DFT results

[DFT (r2SCAN)] a-Ga-Zn-O (cation ratio Ga:Zn = 5:1), Ga atom (neighbours O at 1.85, 1.86 and 1.88 Å; H at 1.55 Å; nearest metal Zn at 2.98 Å; 1.55 Å from the defect) at interstitial H (charge -1; as H on metal; nearest metals Ga at 1.5 Å, Zn at 2.0 Å, Ga at 3.0 Å, Ga at 3.3 Å and Ga at 3.3 Å) (remark: such values missed their lab check; a learned potential made the glass; usually not the lowest form at this charge; includes a lasting rearrangement of the glass): gallium-71 quadrupolar coupling C_Q = -24.4 MHz, quadrupolar asymmetry parameter ηQ = 0.25
[DFT (r2SCAN)] a-Ga-Zn-O (cation ratio Ga:Zn = 1:1), Ga atom (bonded to 5 O; to 4 O without the defect; 3.79 Å from the defect) at interstitial H (charge -1; as H on metal; nearest metals Ga at 1.5 Å, Zn at 2.1 Å, Ga at 2.7 Å, Zn at 2.9 Å and Ga at 3.1 Å) (remark: such values missed their lab check; a learned potential made the glass; usually not the lowest form at this charge): gallium-71 quadrupolar coupling C_Q = -6.2 MHz, quadrupolar asymmetry parameter ηQ = 0.37
[LAK on r2SCAN geometries] a-In-Ga-O (cation ratio In:Ga = 1:5), Ga atom (bonded to 5 O; 3.84 Å from the defect) at an O vacancy with one H 2.8 Å away (charge -1; as H on metal; the missing O was bonded to 3 Ga; the metals nearest to the vacant site are Ga at 1.5 Å, Ga at 1.7 Å, Ga at 2.2 Å, Ga at 3.2 Å and Ga at 3.3 Å) (remark: such values missed their lab check; a learned potential made the glass; metals trap two of the electrons, and in HSE06 such forms are almost never as stable as charge +1): gallium-71 quadrupolar coupling C_Q = 14.6 MHz
[DFT (r2SCAN)] amorphous Ga2O3, Ga atom (bonded to 5 O; 3.94 Å from the defect) at an O vacancy holding one H (charge +1; as H on metal; the missing O was bonded to 3 Ga; nearest metals Ga at 1.9 Å, Ga at 2.0 Å, Ga at 2.4 Å, Ga at 2.8 Å and Ga at 3.6 Å) (remark: such values missed their lab check; a learned potential made the glass): gallium-71 quadrupolar coupling C_Q = 13.4 MHz, quadrupolar asymmetry parameter ηQ = 0.16
[LAK on r2SCAN geometries] amorphous oxide with a metal composition of In:Ga:Zn = 1:4:1, Ga atom (bonded to 5 O at 1.81 to 2.17 Å), defect-free quenched configuration #4 (remark: such values missed their lab check; a learned potential made the glass): gallium-71 quadrupolar coupling C_Q = 12.3 MHz
[LAK on r2SCAN geometries] a-In-Ga-O (cation ratio In:Ga = 1:2), Ga atom (bonded to 5 O at 1.83 to 1.99 Å), defect-free quenched configuration #6 (remark: such values missed their lab check; a learned potential made the glass; the sign means little, as η is near 1): gallium-71 quadrupolar coupling C_Q = -14.5 MHz
[HSE06 on r2SCAN geometries] a-Ga-Zn-O (cation ratio Ga:Zn = 2:1), Ga atom (bonded to 4 O; 2.88 Å from the defect) at interstitial H (charge -1; as H on metal; nearest metals Ga at 1.6 Å, Ga at 2.5 Å, Ga at 2.9 Å, Ga at 3.0 Å and Ga at 3.2 Å) (remark: such values missed their lab check; a learned potential made the glass; usually not the lowest form at this charge): gallium-71 quadrupolar coupling C_Q = 13.5 MHz
[r2SCAN with semicore states] amorphous In-Ga-Zn oxide (In:Ga:Zn = 2:1:3), Ga atom (bonded to 4 O at 1.86 to 1.88 Å), defect-free, quenched sample 6 (remark: such values missed their lab check; a learned potential made the glass): gallium-71 quadrupolar coupling C_Q = 11.2 MHz
[r2SCAN with semicore states] amorphous oxide with a metal composition of In:Ga:Zn = 1:2:1, Ga atom (bonded to 4 O at 1.81 to 1.92 Å), defect-free quenched configuration #7 (remark: such values missed their lab check; a learned potential made the glass; the sign means little, as η is near 1): gallium-71 quadrupolar coupling C_Q = -18.7 MHz